Pt at the Σ11 (113)[1-10] symmetric tilt grain boundary in fcc Rh, most stable site, one solute atom per 0.84 nm²
functional: r2SCAN
nearest Rh neighbour distance from the Pt solute: 2.71 Å
q_Bader of the Pt solute: -0.33 e
site volume of the Pt solute from Voronoi tessellation: 14.8 Å^3